Simulation summary

| Formula | Case | Theory | Remark | Ionization potential (IP) [eV] |
|---|---|---|---|---|
| In2Ga2SSe3 | ultrathin sheet, -0.75% biaxial strain in its plane | PBEsol | doubtful | 6.03 |
| HfZrN2Br2 | ultrathin sheet | r2SCAN | - | 6.48 |
| tungsten disulfide | ultrathin sheet, +2.4% biaxial strain in its plane | PBE | - | 5.47 |
| molybdenum dioxide | ultrathin sheet | PBE | - | 6.68 |
| zinc chloride | ultrathin sheet, on the lattice of NiCl2 | HSEsol | - | 8.54 |
| SnBiSbTe4 | ultrathin sheet | HSE06@PBE | doubtful | 4.96 |
| BiSb5Te9 | ultrathin sheet | WC | - | 5.04 |
| NiO8I2 | ultrathin sheet | HSEsol | - | 9.75 |
| PbGeAs2 | ultrathin sheet | rSCAN | doubtful | 4.23 |
| ZrPtS2Se2 | ultrathin sheet | r2SCAN | - | 5.94 |
| ordered In0.5Ga0.5S | ultrathin sheet, -0.5% biaxial strain in its plane | r2SCAN | doubtful | 6.83 |
| Pb3ICl5 | ultrathin sheet | HSE06@PBE | doubtful | 7.51 |
| Zr4S5Se3 | sheet | PBEsol | - | 5.92 |
| ZrSSe | ultrathin sheet | PBEsol | doubtful | 5.80 |
| GeSe | sheet, +0.5% biaxial strain in its plane | HSE06 | doubtful | 6.05 |
| tin disulfide | ultrathin sheet, +1% biaxial strain in its plane | PBEsol | - | 6.82 |
| GeSb2SeTe3 | ultrathin sheet, +1.2% biaxial strain in its plane | r2SCAN | doubtful | 5.20 |
| GeBi2Te4 | ultrathin sheet, +2% uniaxial strain along a shortest lattice vector, other dimensions held | PBE0@PBE | doubtful | 5.24 |
| tungsten diselenide | ultrathin sheet | revPBE | - | 5.00 |
| Sn3S5Se | ultrathin sheet | optB86b-vdW | doubtful | 6.46 |
| aluminum monosulfide | ultrathin sheet | SCAN | - | 6.35 |
| tungsten dioxide | ultrathin sheet | rSCAN | - | 6.64 |
| HfSSe | ultrathin sheet | r2SCAN | - | 6.17 |
| Bi2Ga2SeS3Te2 | sheet | revPBE | doubtful | 5.15 |